the reaction Ru(acac)2* + O* → Ru(CH3C(O)CHC(CH2)O)(acac)* + OH* on Ru(10-15), acac: acetylacetonate by rev-vdW-DF2 (remark: the barrier may be too low, as DFT didn't follow the whole path) => C-H separation at the saddle point for the dissociating bond 1.51 Å, length of the forming H-O bond in the transition state 1.15 Å, magnitude of the TS imaginary frequency with the slab atoms held fixed 994 1/cm, net Bader charge of the adsorbate at the transition state -1.76 e, ZPE correction to the forward barrier -0.15 eV